[r²SCAN] CsNa2O6RbTi2 (Amm2, orthorhombic), +2.4% uniaxial strain parallel to [100] (remark: without LO-TO splitting): highest zone-center phonon = 814 cm⁻¹
[HSE06] Be2S3Te2Zn3 (R3m, rhombohedral): electron effective mass = 0.23 electron masses
[PBEsol] AuNiTaTi (P4mm, tetragonal): density of states within about 0.2 eV of the Fermi level = 0.492 states/eV per atom, mean Fermi velocity = 4.417 10⁵ m/s, shear modulus (Hill average) = 82.73 GPa, Young's modulus (Hill average) = 217.3 GPa, elastic constant C11 = 265.4 GPa, elastic constant C12 = 168.2 GPa
[PBEsol+DMFT] NTiZr2 (Immm, orthorhombic): largest lasting moment of a d shell in the paramagnet = 0.149 μB, largest instantaneous moment of a d shell = 1.551 μB, mass enhancement of the quasiparticles = 1.084
[PBEsol] Ga2LaSc (P4/mmm, tetragonal), -1% uniaxial strain parallel to [001]: density of states within about 0.2 eV of the Fermi level = 0.597 states/eV per atom, mean Fermi velocity = 3.731 10⁵ m/s, energy relative to the unstrained cell = 0.627 meV/atom, uniaxial stress, positive in tension = -0.872 GPa
[SOGGA] ScZrRuPt (F-43m): volume = 16.9 Å³ per atom
[r²SCAN] GaIrRuV (F-43m, cubic), P = 3 GPa: magnetic moment = 0.25 μB per atom
[PBEsol] Ag2Co3Cu3 (P3m1, trigonal): elastic constant C13 = 97.69 GPa, elastic constant C33 = 271.9 GPa, elastic constant C44 = 40.90 GPa, largest spin moment on one atom = 1.698 μB, Poisson's ratio (Hill average) = 0.342, longitudinal speed of sound in a polycrystal = 5.027 km/s
[r2SCAN+rVV10] OTi6 (P-31m, trigonal), +2.4% uniaxial strain parallel to [0001]: density of states within about 0.2 eV of the Fermi level = 0.727 states/eV per atom, energy relative to the unstrained cell = 6.772 meV/atom, uniaxial stress, positive in tension = 5.811 GPa
[PBEsol] Au2Pd2SbSn (R3m, rhombohedral) (remark: without LO-TO splitting): highest zone-center phonon = 169 cm⁻¹
[r²SCAN] Br2I4NaRb2Rh (C2/m, monoclinic), P = 4 GPa: mean electronic relative permittivity = 4.897, long-wavelength refractive index (mean over directions) = 2.213
[PBEsol] Al2RhTi (P-6m2, hexagonal), same cell size and shape as TiAgAl2: lowest optical phonon at the zone centre (negative if imaginary) = 109.3 cm⁻¹
[HSE06] AlAuZn2 (I-4m2, tetragonal): density of states within about 0.2 eV of the Fermi level = 0.321 states/eV per atom, mean Fermi velocity = 11.22 10⁵ m/s, elastic constant C11 = 144.2 GPa, elastic constant C12 = 60.35 GPa, elastic constant C13 = 80.17 GPa, elastic constant C33 = 129.8 GPa
[r²SCAN] Au2SSe3Tl2 (Amm2, orthorhombic), -1.2% uniaxial strain parallel to [010]: volume = 27.0 Å³ per atom
[PBEsol] O2Sr (Cmcm, orthorhombic), +2.25% uniaxial strain parallel to [001]: lowest optical phonon at the zone centre (negative if imaginary) = 100.7 cm⁻¹, mean electronic relative permittivity = 2.866, long-wavelength refractive index (mean over directions) = 1.693
[PBEsol] YPd2Al (P63/mmc), +1.12% shear strain between [11-20] and [1-100]: lowest optical phonon at the zone centre (negative if imaginary) = 75.74 cm⁻¹
[PBEsol] Mg2Rh (P-3m1, trigonal): formation energy = -0.31 eV per atom
[mBEEF] K2Li2Cd2Se3S (C2) (remark: doubtful: it includes the strain energy of another functional's geometry): formation energy = -1.15 eV per atom
[PBEsol] Ag2CuRbS2 (I4/mmm, tetragonal) (remark: without LO-TO splitting): highest zone-center phonon = 433 cm⁻¹
[PBEsol] MoRh2 (Immm, orthorhombic): bulk modulus = 297 GPa
[HSE06] Ga2In3N8Sc3 (P2/m, monoclinic), under biaxial strain of -1.2% in the (010) plane: computed band gap = 2.46 eV
[r²SCAN] CZr2 (P-3m1, trigonal): resistivity from phonons at 300 K (in the basal plane) = 20.22 μΩ cm, resistivity from phonons at 300 K (along c) = 47.91 μΩ cm, electron-phonon coupling constant λ = 0.257, electrons' mean free path at 300 K = 7.389 nm
[LDA] AlFe4Sn2V (R-3m, rhombohedral) (remark: doubtful: it includes the strain energy of another functional's geometry): formation energy = -0.20 eV per atom
[optB88-vdW] Ra2ZrSnO6 (Fm-3m), +2% biaxial strain in the (001) plane: computed band gap = 3.45 eV